formula	space group	case	functional	remark	result
HfF₄ bulk	C2/c	etch reaction HfF4(s) + HBr(g) → HfF3Br(g) + HF(g)	HSE06-D3(BJ)//r2SCAN+rVV10	only r2SCAN+rVV10 has a lab check's verdict	overall energy of reaction per atom etched 2.49 eV
amorphous phase of InGaZnO₄ (3 K/ps quench)	-	O atom (bonded to 2 In and 1 Ga; to 2 In, 1 Ga and 1 Zn without the defect; 2.71 Å from the defect) at an O vacancy (charge 0; the missing O was bonded to 3 In and 1 Zn; nearest metals In at 1.4 Å, In at 2.0 Å, In at 2.7 Å, Zn at 2.7 Å and Ga at 3.1 Å)	LAK on r2SCAN geometries	such values missed their lab check; a learned potential made the glass; it may ionize in a larger cell	C_Q(¹⁷O) 2.81 MHz
perovskite SrHfO3 with 1 Y for Hf and 1 F for O in 8 formula units	-	lowest arrangement found, stress-free, space group P1	r2SCAN+rVV10	not checked against measurements	effective coordination number of Hf 6; largest Hf displacement magnitude u_max from ideal positions 0.12 angstrom; average distance from Y to its bonded neighbors 2.194 angstrom; shortest Y–ligand distance 2.149 angstrom; effective coordination number of Y 5.9; largest Y displacement magnitude u_max from ideal positions 0.07 angstrom
the reaction CH3F* → CH3* + F* on Al/Ni-terminated NiAl(110)	-	-	harmonic transition-state theory on RPBE//rev-vdW-DF2	-	log10 of the reverse reaction rate per site in s⁻¹ at unit coverages and 300 °C 0.2; reactive sticking coefficient at 300 °C (log10) -8.7
amorphous Si₃N₄ with 4.3 NH₂ and 4.3 NH per 100 Å² of surface	-	reaction RuO4 → RuO4* (in which the surface's Si-N bond parts) at a full inhibitor layer of butanoic acid (bound by nPrCOOH + NH2* → C4H7O2* + NH3; 4.3 per nm²), less one molecule per cell,, 1.16 nm² cell, gas at 10 Pa	transition-state theory on r2SCAN+rVV10	not checked against measurements; from a constrained structure, not a true saddle; its edge-sharing tetrahedra may be unusually reactive; one patch of a glass that a learned potential made; other bonds change too; the final products' energy is unknown; the slab has a lower form; with estimated vibrations	log10 of the net rate per site in s⁻¹ at 150 °C, ignoring competing reactions -48.2; log10 of the net rate per site in s⁻¹ at 250 °C, ignoring competing reactions -38.8; log10 of the net rate per site in s⁻¹ at 350 °C, ignoring competing reactions -32.4
orthorhombic (Pca2_1) Hf₀.₅Zr₀.₅O₂(001) ferroelectric capacitor with Ta-terminated TaN(111) electrodes at zero bias	-	4 cation planes thick, ordered alloy, rock-salt TaN strained to fit the film, abrupt single-domain model, polarization counted from cubic fluorite, at the interface that the polarization points away from	r2SCAN+rVV10	not checked against measurements; an electrode reconstructed	areal density of contacts between hafnium in the film and tantalum in the electrode 12.6 per nm²; shortest Hf(film)–Ta(electrode) distance 3.01 angstrom; average contact length d_avg from hafnium in the film to tantalum in the electrode 3.53 angstrom
first intermediate (IM1) of the aqueous Ga(OH)₂(H₂O)-AsH₂ + H₃PO₄ reaction (Ga–As cleavage, GaAs cluster model)	-	2 further explicit waters, etchant at 1 mol/L, a path on which the metal first binds the new group; at this point: with the bond whole and a new group other than water on the metal	B3LYP-D4/C-PCM	-	Ga–As distance to the leaving group 2.410 angstrom
gaseous RuCl2Br2	-	name: dibromodichlororuthenium	B2GP-PLYP-D3(BJ)//ωB97X-D3(BJ)	not checked against measurements; spin-contaminated	electron affinity (vertical) 2.71 eV
beta-MgPd3	Pm-3m	r2SCAN structure	r2SCAN + SOC + Boltzmann transport with a constant relaxation time	the same calculation in r2SCAN missed its lab check on Hall coefficients for a constant mean free path	ordinary RH (295 K, B → 0) -1.61 ×10⁻¹⁰ m³/C
reaction Cu(hfac)(vtms)* → Cu(vtms)* + hfac* on Al-terminated θ-CuAl2(001) precovered with 15.9 Al per nm²	-	1.83 nm² cell, hfac: hexafluoroacetylacetonate, vtms: vinyltrimethylsilane, SiC5H12	r2SCAN+rVV10//rev-vdW-DF2	the same calculation in rev-vdW-DF2 missed its lab check on clean surfaces' barriers; the saddle has no imaginary mode on a rigid slab; the surface itself rearranges	ETS − E(gas-phase reactant) -3.11 eV; change in transition-state energy from the clean surface, with both energies relative to the gas 0.20 eV
the aqueous cleavage of the Al-N bond of Al(OH)2(H2O)-NHAl(OH)2(H2O) (a cluster model of AlN) by two HF	-	3 further explicit waters, etchant at 1 mol/L, its parts already together, a path on which the metal first binds the new group	ωB97M-V/SMD//B3LYP-D4	this method missed its lab check; includes the metal's uptake of water; the metal may hold too few waters; forms with a further bridge, which can be much lower, were left out	electronic complexation energy (reactant complex minus separated reactants) -92.7 kJ mol⁻¹; TS1 electronic energy relative to infinitely separated reactants (Al-F bond forming, H transferring) -78.6 kJ mol⁻¹; ΔE_elec of Int1 (incoming non-aqua ligand coordinated to the metal, bond not yet cleaved) relative to infinitely separated reactants -150.1 kJ mol⁻¹; electronic energy of TS2 (Al–F bond formation) relative to separated reactants -109.3 kJ mol⁻¹; electronic energy of the second intermediate (bond intact, new non-water ligand on the metal) relative to separated reactants -202.3 kJ mol⁻¹; product complex (PC) electronic energy relative to infinitely separated reactants -212.7 kJ mol⁻¹
O-transfer step from adsorbed MoOI₄ to the Mo(321) surface, MoOI₄* → MoI₄* + O*	-	-	rev-vdW-DF2	this method puts whole depositions too far uphill	reaction energy with each species adsorbed separately -0.22 eV
bare Co(0001)	-	reaction Ru(tmm)(CO)3 → C7H5O3Ru* + H* (by C-H scission; Ru(tmm)(CO)3 = tricarbonyl(trimethylenemethane)ruthenium) at a full inhibitor layer of acetylacetone (enol) (bound by Hacac → C5H7O2* + ½ H2; 2.7 per nm²), less one molecule per cell,, 1.47 nm² cell	r2SCAN+rVV10	not checked against measurements; an unconfirmed saddle; the inhibitors move aside, over an unknown barrier	TS energy relative to separated reactants -1.37 eV; activation energy from the adsorbed state 0.68 eV; change in transition-state energy due to the inhibitor (inhibited − uninhibited, most favorable site on each) 1.02 eV
sublimation Zn2(C9H18NS2)4(s) → Zn2(C9H18NS2)4(g) (C9H18NS2 has SMILES CCCCN(CCCC)C(=S)[S-])	-	molecular crystal, space group P21/c, 4 formula units per primitive cell, an ordered model of a disordered crystal	r2SCAN-D4//rev-vdW-DF2	the same calculation in rev-vdW-DF2 missed its lab check on differences between like compounds	vibrationless sublimation energy Δ_subE at 0 K 281.5 kJ mol⁻¹; approximate solid-to-gas enthalpy change at 298 K (static energy change − 2RT) 276.5 kJ mol⁻¹; ΔE_disp (D4 part of the static sublimation energy) 174.6 kJ mol⁻¹
amorphous indium gallium zinc oxide with an atomic ratio of In:Ga:Zn = 2:2:1	-	Zn atom (bonded to 5 O at 1.97 to 2.24 Å), defect-free, quenched sample 5	HSE06 on r2SCAN geometries	such values missed their lab check; a learned potential made the glass	C_Q(⁶⁷Zn) -13.2 MHz
hexagonal La₂O₃	P3̄m1, No. 164	Cr_La	r2SCAN	-	local magnetic moment on the Cr atom in charge state -3, within its PAW sphere 3.41 μB
Ta in place of Hf paired with N in place of O at the 180° domain wall on (010) in polar orthorhombic (Pca21) Hf0.5Zr0.5O2	-	with the tetragonal pattern reversed and the polar layers in register, which is locally Pbca, cations ordered in planes that alternate along c, charge 0, defect at (0, 0, 0) and (0.25, -0.25, -0.25) of the non-polar parent's cell, 3-fold O site, one defect per 53 Å² of wall, wall moving with oxygen crossing the cation plane	LDA on r2SCAN+rVV10 geometries	not checked against measurements	Eb (wall step through the defect, easier direction) 0.749 eV; harder-direction activation barrier for a domain-wall step across the defect 1.018 eV; maximum cumulative energy rise as the domain wall passes the defect, easier direction 0.772 eV; overall barrier to wall passage through the defect, higher-barrier direction 1.096 eV; domain-wall propagation barrier in the absence of the defect, at equal wall area 0.766 eV
surface reaction Ir(CH₂CHCH₂)(CO)₃_ads → Ir(CO)₃_ads + CH₂CHCH₂_ads at the Al/Ir-terminated (110) surface of IrAl	-	-	optB88-vdW//rev-vdW-DF2	the same calculation in rev-vdW-DF2 missed its lab check	Ea from the adsorbed reactant 0.36 eV; ETS − E(gas-phase reactant) -3.14 eV
interstitial molecular O₂ in amorphous In-Ga-Zn-O with In:Ga:Zn of 10:1:1	-	at a site beside a void where it rests at charge 0 as a triplet O2 molecule, with O bonded to Zn at 2.49 Å, and O bonded to no metal, Fermi level at the conduction band minimum, against O2 gas	DD-PBE0	a learned potential made the glass; not checked against measurements, and a related check on crystals missed; without dispersion; one site in one model; includes a lasting rearrangement of the glass	formation energy in charge state -1 0.55 eV; formation energy in charge state -2 -0.64 eV
single gas-phase pair of neutral Ga and I atoms	-	lowest electronic state found, spin-unrestricted	scalar-relativistic r2SCAN	spin-contaminated, so the true ground state's may differ	number of excess majority-spin electrons at a distance of 0.6 Å 0.00
wurtzite AlN with B on 25% of the cation sites	-	stress-free, one quasi-random Al36B12N48 cell, uniform polarization reversal through the layered hexagonal structure	HSE06 on r2SCAN+rVV10 geometries	-	calculated band-gap energy (at the transition state) 4.36 eV
the gas-phase ligand exchange MoF5 + Si2H6 → MoHF4 + SiH3SiH2F	-	-	r2SCAN-D4//ωB97X-D3(BJ)	not checked against measurements	enthalpy of reaction at 298 K -12.8 kJ mol⁻¹
amorphous indium gallium zinc oxide with an atomic ratio of In:Ga:Zn = 3:1:2	-	In atom (bonded to 5 O; 3.26 Å from the defect) at interstitial H (charge +1; as a hydroxyl; nearest metals In at 2.6 Å, In at 2.6 Å, In at 2.7 Å, In at 3.1 Å and In at 3.3 Å)	r2SCAN	not checked against measurements; a learned potential made the glass; without the cell's charged background, about 0.2 eV higher per unit of positive charge; with the core hole its sign may differ	In 1s XPS binding energy shift (initial-state approximation) referenced to the mean of all In sites in the defect-free film 0.04 eV; initial-state In 1s core-level binding energy shift relative to the same atom in the defect-free structure 0.05 eV
4H-SiC	-	Fᵢ-O_C pair, 4H polytype, charge 0, spin 1/2, on the quasi-cubic site of C, about Cs symmetry, nucleus: Si with 3 C at 1.84 to 1.85 Å and 1 F at 1.98 Å, with the most spin	r2SCAN on HSE06 geometries	-	N↑ − N↓ in the atom's Voronoi cell 0.314 electrons